Computed values

intermetallic Mg₅NiPd₆ [#71]
functional: r²SCAN
average volume of magnesium atoms by Bader partitioning: 5.4 Å3
average volume of nickel atoms by Bader partitioning: 12.8 Å3
average volume of palladium atoms by Bader partitioning: 23.5 Å3

cerium gadolinium nickel arsenide (CeGdNi₂As₂) [#164]
functional: HSE06
theoretical E_gap: 0.00 eV

Cs₂PtTeSe [#44]
functional: r²SCAN+rVV10
formation enthalpy: -1.02 eV/atom

Y2ZrZn6 [P6/mmm]
functional: r²SCAN
DOS at the Fermi level: 0.52 per eV per atom

Pt6ZnBi [P4/mmm]
functional: r²SCAN
ε2 at 3 eV excluding the intraband (Drude) term: 22
ε2 at 5 eV excluding the intraband (Drude) term: 6.7

calcium nitride (CaN) [#12]
functional: r²SCAN
net spin moment: 0.00 μB/atom

terbium iridium silicide (TbIrSi₃) [#107]
functional: r²SCAN
real dielectric function ε1(633 nm): 0.85
imaginary part of the dielectric function at 633 nm: 25

Li₃V(HPO₄)(PO₄)(OH) [#12]
functional: HSE06
magnitude of the largest V magnetic moment within atomic spheres: 1.56 μ_B

MnPuO4(OH)2 [Cm]
functional: r²SCAN
magnetization: 0.54 T

SrCaSiS₄ [#40]
functional: r²SCAN
formation enthalpy: -1.77 eV/atom

strontium rhodium zinc antimonide (Sr₂Rh₄ZnSb₃) [#115]
functional: r²SCAN
ε2 at 3 eV excluding the intraband (Drude) term: 7.3
ε2 at 5 eV excluding the intraband (Drude) term: 5.5

calcium tin sulfide (CaSn₃S₄) [#6]
functional: r²SCAN+rVV10
in-plane electron effective mass: 0.20 m_e
n-type DOS effective mass: 0.36 m_e
electron effective density of states (Nc) at room temperature: 5.4e+18 per cm³
energy offset of the second conduction band from the first: 0.44 eV
hole mass: 0.21 m_e
in-plane hole effective mass: 0.17 m_e

Ca(HF₂)₂ [#70]
functional: r²SCAN
electron effective mass m*: 0.59 m_e

intermetallic BaY₅Zn₆ [#65]
functional: r²SCAN
hyperbolic bandwidth: 0.00 eV
average interband dielectric loss factor ε″ over the 800–2500 nm band: 26

manganese hafnium selenide (Mn₂HfSe₆) [#12]
functional: r²SCAN+rVV10
TN: 200 K
T_MFA: 354 K
Weiss constant θ: 290 K
magnon band width: 90 meV
spin-wave velocity along the fastest direction: 8.0 km s⁻¹
slowest spin-wave velocity vsw: 3.3 km s⁻¹

intermetallic YCu₃Au₂ [#191]
functional: r²SCAN
second-order elastic constant C11: 192 GPa
second-order elastic constant C12: 95.4 GPa
second-order elastic constant C13: 92.2 GPa
second-order elastic constant C33: 224 GPa
second-order elastic constant C44: 38.8 GPa

AgCu₂TeO₆ [#15]
functional: r²SCAN+U
formation enthalpy: -0.74 eV/atom

Y4Mg7Ge6 [C2/m]
functional: r²SCAN
average volume of yttrium atoms by Bader partitioning: 17.6 Å3
average volume of magnesium atoms by Bader partitioning: 7.1 Å3
average volume of germanium atoms by Bader partitioning: 41.6 Å3

barium ytterbium iridium nitride (BaYbIr₂N₂) [#115]
functional: HSE06
theoretical E_gap: 0.00 eV

Sc2Rh4ZnAl [P4/mmm]
functional: r²SCAN
atomic volume: 14.8 A^3/atom

Fe₂OF₂ [#15]
functional: r²SCAN+U
largest spin magnetic moment in an atom-centered sphere: 3.40 μ_B
mean spin-splitting energy over the uppermost 1 eV of the occupied bands: 0.026 eV
splitting between spin-up and spin-down bands averaged over the bottom 1 eV of empty states: 0.052 eV
energy of the most stable non-altermagnetic spin configuration with respect to the most stable altermagnetic one: 4.8 meV per magnetic atom

cesium lanthanum uranium sulfide (Cs₂La₂US₆) [#12]
functional: HSE06
theoretical E_gap: 2.72 eV

lanthanum platinum gallium arsenide (La₂Pt₄Ga₃As) [#115]
functional: r²SCAN
average volume of lanthanum atoms by Bader partitioning: 21.2 Å3
average volume of platinum atoms by Bader partitioning: 23.6 Å3
average volume of gallium atoms by Bader partitioning: 13.9 Å3
average volume of arsenic atoms by Bader partitioning: 17.7 Å3

RaBe2N2 [I4/mcm]
functional: r²SCAN
electron effective mass in the ab plane: 0.39 m_e
me* along c: 0.25 m_e

intermetallic Zr₂MnOs₃ [#166]
functional: r²SCAN
mean Bader effective charge QB of Zr: 1.63 e
mean Bader effective charge QB of Mn: 0.37 e
mean Bader effective charge QB of Os: -1.21 e

Ca₅GeBr₁₂ [#12]
functional: r²SCAN+rVV10
Ge 4s orbital occupancy per atom: 2.0
band center ε_4s − E_VBM of occupied Ge states: -5.87 eV
Ge 4p orbital occupancy per atom: 1.6
Br 4p orbital occupancy per atom: 5.6
band center ε_4p − E_VBM of occupied Br states: -1.94 eV

intermetallic La₄Ag₃In₂ [#12]
functional: r²SCAN
La 5d orbital occupancy per atom: 2.2
centre of gravity of the occupied La 5d states with respect to the Fermi energy: -1.78 eV
La 4f orbital occupancy per atom: 0.1
centre of gravity of the occupied La 4f states with respect to the Fermi energy: -1.37 eV
Ag 4d orbital occupancy per atom: 9.7
centre of gravity of the occupied Ag 4d states with respect to the Fermi energy: -5.10 eV

Ti₂FeNiIr₂In₂ [#115]
functional: r²SCAN + SOC
MAE per unit volume: 0.81 MJ/m³
magnetocrystalline energy: 0.61 meV per magnetic atom

intermetallic Mg₂IrAl [#194]
functional: r²SCAN
formation enthalpy: -0.56 eV/atom

SrLa2RhO6 [P21/c]
functional: r²SCAN
net spin moment: 0.10 μB/atom

Sr₄N₂ClF [#166]
functional: r²SCAN
ΔE_hull: 4 meV atom⁻¹
cohesive energy per atom: 4.24 eV/atom
crystallographic density Dx: 4.31 g/cm³

CoRh2Te6 [C2/m]
functional: r²SCAN+rVV10
net spin moment: 0.00 μB/atom